{"compound": "a-Si4O5N2", "system": "reaction Si-O + H2 → Si-H + H-O of one molecule with one Si-O bond, at one 1.65 Å bond selected for low transition-state and product energies, attacked Si coordinated by 2 O and 2 N, leaving O by 2 Si, Si–O–Si angle 91°", "method": "r2SCAN on r2SCAN+rVV10 geometries", "remark": "the same calculation in r2SCAN+rVV10 missed its lab check on reaction energies; a learned potential made the glass", "overall reaction energy from the free gas molecule and guest-free glass to the product (negative if downhill) [eV]": -0.08}
{"compound": "bare, unpassivated (001) surface of the monoclinic polymorph of HfO2", "system": "C atom (in C4H10AlO; bonded to H, O and 2 C) of reacted AlMe2(OiPr) (split into C4H10AlO (on Hf and O) and CH3 (on Hf)), coverage = 0.95/nm2", "method": "HSE06 ΔSCF on r2SCAN+rVV10 geometries", "remark": "its lab check passed, but had no case like this; the surface is metastable, as it has a lower form; other products may be lower", "EB(C 1s) (adsorbate-free surface E_vac = 0, calibrated to one experimental line) [eV]": 292.04}
{"compound": "2H-AlN", "system": "Cd substitutional on Al (Cd_Al), charge 0, spin 1/2, about C3v symmetry, nucleus: Al with 4 N at 1.89 to 1.92 Å, 7.14 Å from the atom with the most spin", "method": "PBEsol on HSE06 geometries", "²⁷Al quadrupolar coupling constant [MHz]": 2.22, "atomic spin population (Voronoi partitioning) [electrons]": 0.002}
{"compound": "rutile TiO2 with 4 interstitial H and 1 Ti vacancy in 16 formula units", "system": "lowest arrangement found, stress-free, space group P1, the ideal rutile cell's axes a ≤ b, single domain at 0 K and fixed strain", "method": "DFT-LDA", "remark": "the same calculation in r2SCAN+rVV10 missed its lab check; the rutile cell can't hold a distortion that may lower it; functionals disagree over twofold along one direction; the cell is polar, so this may be a frozen ferroelectric's response; undoped rutile TiO2 comes out much too soft", "lowest principal value of the static dielectric constant κ": 113, "second-largest eigenvalue of the total (electronic + ionic) dielectric tensor": 142, "largest principal static dielectric constant": 208}
{"compound": "amorphous Ga-Zn oxide (Ga:Zn = 1:1)", "system": "O atom (neighbours Ga at 1.87 Å (which has 4 O), Ga at 1.90 Å (3 O), Zn at 2.05 Å (4 O); 2.06 Å from the defect) at an O vacancy (charge 0; the missing O was bonded to 2 Ga and 1 Zn; nearest metals Ga at 1.4 Å, Zn at 1.9 Å, Ga at 2.0 Å, Ga at 3.3 Å and Ga at 3.4 Å)", "method": "r2SCAN with half a core hole", "remark": "such values missed their lab check; a learned potential made the glass", "O K-edge onset energy relative to that of the same atom in the defect-free cell [eV]": -0.72, "ΔE_centroid (O K-edge XAS, relative to the same atom without the defect) [eV]": -0.62}
{"compound": "wurtzite GaN", "space_group": "#186", "system": "defect pair of a P substitutional on N and interstitial N (P_N–N_i), charge +1, C1 symmetry, local vibrational mode: the highest of 6 found about its light atoms", "method": "r2SCAN meta-GGA", "mode frequency (harmonic) [cm⁻¹]": 793, "ν̃_harm (¹⁴N → ¹⁵N at an N 1.74 Å from the defect P) [cm⁻¹]": 783}
{"compound": "W diffusion along the coincidence interface of Ru(0001) with Si-terminated 3C-SiC(111)", "system": "periodic interface cell with 4:3 surface cells, 30° between the lattices, SiC strain 1.4% × 1.4%", "method": "RPBE", "remark": "the same calculation in r2SCAN missed its lab check; an idealized interface", "E_segr vs the solute in its ground-state site in bulk Ru (<0 = bound) [eV]": -0.27}
{"compound": "N-terminated (10-11) surface of epsilon-phase TaN containing one Sc-on-Ta point defect at a depth of 3.3 Å", "method": "RPBE on rescaled rev-vdW-DF2 geometries", "remark": "the same calculation in rev-vdW-DF2 missed its lab check on pure metals", "E_f(Sc_Ta) with respect to solid Sc and Ta [eV]": -0.37}
{"compound": "cubic Y2O3", "system": "Al substitutional on Y (Al_Y), charge +2, C2 symmetry, local vibrational mode: the 2nd highest of 2, mainly a stretch of O-Al", "method": "r2SCAN meta-GGA", "remark": "its lab check passed, but had no case like this; may lie within the host's longitudinal optical band", "mode frequency (harmonic) [cm⁻¹]": 648, "ω_harm (¹⁶O→¹⁸O, one O at 1.82 Å from defect Al) [cm⁻¹]": 631}
{"compound": "amorphous Ga-Zn oxide (Ga:Zn = 2:1)", "system": "O atom (bonded to 1 Ga and 2 Zn; 2.57 Å from the defect) at an O vacancy holding two H (charge 0; as two H on metals; the missing O was bonded to 2 Ga and 1 Zn; nearest metals Ga at 1.7 Å, Zn at 1.8 Å, Ga at 2.1 Å, Ga at 3.0 Å and Ga at 3.3 Å)", "method": "HSE06 on r2SCAN geometries", "remark": "such values missed their lab check; a learned potential made the glass", "nuclear quadrupole coupling constant C_Q of ¹⁷O [MHz]": -4.68}
{"compound": "4H-SiC(000-1), with one H on each top C atom, after adsorbing 8.1 H per nm²", "system": "removal of one surface atom as SiH3(g), 0.98 nm² cell", "method": "RPBE//r2SCAN+rVV10", "remark": "not checked against measurements; a rebuilt layer, which a real surface needn't reach; an upper bound; on the hexagonally stacked one of this polytype's two terraces", "energy of removal at the most favourable site found, using surface ligands where any are needed [eV]": 2.83}
{"compound": "amorphous InGaZnO_x (In/Ga/Zn molar ratio 1/4/1)", "system": "O atom (bonded to 2 Ga and 1 Zn at 1.82 to 2.08 Å), quenched structure 7, no defects", "method": "r2SCAN meta-GGA", "remark": "such values missed their lab check; a learned potential made the glass", "nuclear quadrupole coupling constant C_Q of ¹⁷O [MHz]": 4.69, "quadrupole asymmetry parameter η": 0.54}